First-principles data

| compound | case | functional | remark | result |
|---|---|---|---|---|
| clean (100)-oriented TiN surface | reaction [C4H9S]* + Y(MeCp)3 → MeCp* + [C4H9S]Y(MeCp)2 (Y(MeCp)3 = tris(methylcyclopentadienyl)yttrium) at a full inhibitor layer of butanethiol (bound by BuSH → C4H9S* + ½ H2; 5.6 per nm²), 1.78 nm² supercell, gas pressure 10 Pa | transition-state theory on rev-vdW-DF2//r2SCAN+rVV10 | not checked against measurements; an inhibitor lifts off the surface, over an unknown barrier; from a constrained structure, not a true saddle; its electronic state is in doubt; the final products' energy is unknown; the reference layer relaxed to a lower form; with estimated vibrations | lg(r_net / s⁻¹) per site, competing pathways excluded, T = 150 °C -58.0; lg(r_net / s⁻¹) per site, competing pathways excluded, T = 250 °C -47.1; lg(r_net / s⁻¹) per site, competing pathways excluded, T = 350 °C -39.7 |
| amorphous HfO₂ surface with an OH density of 6.7 nm⁻² | reaction O-H* + HfCpCl3 → O-HfCl3* + CpH (HfCpCl3 = trichloro(cyclopentadienyl)hafnium) at a full inhibitor layer of acetylacetone (enol) (bound by Hacac + OH* → C5H7O2* + H2O; 3.3 per nm²), less one molecule per cell,, 1.19 nm² supercell, gas pressure 10 Pa | transition-state theory on r2SCAN+rVV10 | not checked against measurements; one patch of a glass that a learned potential made; with estimated vibrations | lg(r_net / s⁻¹) per site, competing pathways excluded, T = 150 °C -11.8; lg(r_net / s⁻¹) per site, competing pathways excluded, T = 250 °C -10.0; lg(r_net / s⁻¹) per site, competing pathways excluded, T = 350 °C -8.7 |
| methylated amorphous SiO2 (a model of SiOCH), with 2.8 Si-CH3 and 1.4 OH per nm², carrying the product of Mo(CO)6 → Mo(CO)5* + CO | reaction Mo(CO)5* + H2 → Mo(CO)4(H2)* + CO, 1.45 nm² supercell, gas pressure 10 Pa | transition-state theory on r2SCAN+rVV10 | not checked against measurements; one patch of a glass that a learned potential made; the ligand could probably leave far faster unaided; the slab may have a lower form | lg(r_net / s⁻¹) per site, competing pathways excluded, T = 150 °C -9.9; lg(r_net / s⁻¹) per site, competing pathways excluded, T = 250 °C -6.7; lg(r_net / s⁻¹) per site, competing pathways excluded, T = 350 °C -4.6; lg(r_net / s⁻¹) per site, competing pathways excluded, T = 450 °C -3.0 |
| bare Ru(0001) | reaction Hf(MeCp)2Me2 → C14H19Hf* + H* (by C-H scission; Hf(MeCp)2Me2 = dimethylbis(methylcyclopentadienyl)hafnium), 1.57 nm² cell, gas at 10 Pa | transition-state theory on r2SCAN+rVV10 | this method missed its lab check on sticking probabilities; a higher saddle may lie on the way; a lower path may exist; assumes that the H is carried off; the adsorbed molecule has a nearly broken bond; with estimated vibrations | lg(r_net / s⁻¹) per site, competing pathways excluded, T = 150 °C 4.1; lg(r_net / s⁻¹) per site, competing pathways excluded, T = 250 °C 4.1; lg(r_net / s⁻¹) per site, competing pathways excluded, T = 350 °C 4.0; lg(r_net / s⁻¹) per site, competing pathways excluded, T = 450 °C 4.0 |